{"formula": "Cu2AgSbTe4", "sg": "I-42m, No. 121", "case": "V_{Ag}^{0} center, cell size N_atoms = 40", "xc": "DFT-r2SCAN", "density of states within about 0.4 eV of the Fermi level [states/eV per atom]": 0.356}
{"formula": "AuMg7", "sg": "Fm-3m, No. 225", "xc": "BEEF-vdW", "remark": "doubtful", "density of states within about 0.4 eV of the Fermi level [states/eV per atom]": 0.485}